Calculated properties

Task: estimate the PBEsol result for hexagonal ZrO (space group P-62m).
Answer: formation energy per atom -2.79 eV/atom

Task: estimate the r2SCAN result for a neutral Ag interstitial in AgCu2BiF8 (space group I422) (24-atom cell, from the pure elements).
Answer: energy of formation 1.51 eV

Task: estimate the r2SCAN result for a neutral vacant arsenic site in tetragonal CdIn2SiAs4 (space group I-42m) (32 atoms/cell).
Answer: average outward displacement of the defect's nearest neighbors -0.295 angstrom and maximum host-atom displacement 0.756 angstrom

Task: estimate the optB88-vdW result for a neutral silver-on-lead antisite defect in tetragonal Cs2AgPbCl6 (space group I4/m) (40 atoms/cell).
Answer: N(E) within ~0.4 eV of EF 0.213 states/eV per atom

Q: What does HSE06 give for substitutional zinc on the germanium site (site 1 of 2) in tetragonal SrLaRu2Ge2 (space group P4mm) (1-in-8 replacement)?
A: The substitution energy is 1.51 eV.

Q: What does SevenNet-0 (machine-learned potential) give for orthorhombic BaLaNO (space group Pca21) (remark: doubtful: it relaxed to a cell whose proportions differ from the given one's by over 8%)?
A: The formation energy per atom is -1.95 eV/atom.

Q: What does PET-OMat-S (machine-learned potential) give for a neutral vacant tantalum site (site 1 of 5) in monoclinic HfTa7C8 (space group P2/m) (relative to the pure elements, supercell of 32 atoms)?
A: The energy of formation is 3.91 eV.

Q: What does LDA give for hexagonal Ca3PtAl3Sn2 (space group P-62m) (remark: doubtful: it includes the strain energy of another functional's geometry)?
A: The formation energy per atom is -0.73 eV/atom.

Q: What does HSE06 give for hexagonal ScCuIn (space group P-62m)?
A: The calculated band-gap energy is 0.00 eV.

Task: estimate the PBEsol result for tetragonal BeNa2SnSe4 (space group I-42m).
Answer: mass density 3.896 g/cm3, average distance from each atom to its closest neighbor 2.433 angstrom, a 5.487 angstrom, lattice parameter c 13.86 angstrom and mean interatomic distance between sodium and its 4 nearest neighbouring atoms 2.825 angstrom

Q: What does r2SCAN+SOC give for the (100) surface of Pt2Pd2Sn (space group C2/m) (9.4 Å film) (remark: doubtful: it includes the strain energy of another functional's geometry)?
A: The specific surface energy is 1.47 J m-2.

Q: What does HSE06 give for rhombohedral Sc2Ag2C(11-20) (space group R-3m) (9.7-Å-thick slab) (remark: doubtful: it includes the strain energy of another functional's geometry)?
A: The specific surface energy is 1.37 J m-2.